DFT results

an O vacancy near the interface of amorphous Al2O3 on amorphous InGaZnO4, 2.4 Å into the amorphous InGaZnO4 from interface 1, at a site bonded to 2 Ga + 1 Zn by HISS (remark: one site in one model; shallow levels aren't counted; a nearby site is lower; a lower state of another sort isn't counted; a lower structure may be missing) → preferred charge state for a Fermi level at the valence band top of amorphous InGaZnO4 2 e, stable charge state at the CBM of amorphous InGaZnO4 0.00 e
missing O atom with N added, near the boundary of amorphous SiO2 on amorphous InGaZnO4 (model 2), 3.2 Å into the a-InGaZnO4 from interface 1 by HISS (remark: one site in one model; shallow levels aren't counted) → preferred charge state for a Fermi level at the valence band top of amorphous InGaZnO4 1 e, stable charge state at the CBM of amorphous InGaZnO4 -1 e